HSE06 predicts that a neutral native Be interstitial in hexagonal BeO (P6$_{3}$/m) (36-atom supercell) has a largest atomic shift in the host crystal of 1.615 angstrom.
PBEsol predicts that a neutral native Pb interstitial in monoclinic Cd$_{2}$Pb$_{4}$S$_{3}$Se$_{3}$ (C2/m) (36-atom supercell) has a largest atomic shift in the host crystal of 2.774 angstrom.
r²SCAN predicts that neutral interstitial F in cubic perovskite ZrBaO$_{3}$ (40-atom supercell) has a largest atomic shift in the host crystal of 0.809 angstrom.
r²SCAN+rVV10 gives a neutral native Se interstitial in trigonal PtSn$_{4}$Se$_{10}$ (P-3m1) (45-atom supercell) (remark: doubtful: the cells may differ in a second way, such as a distortion that only some of them made, so their differences needn't come from the stated change) a largest atomic shift in the host crystal of 2.249 angstrom.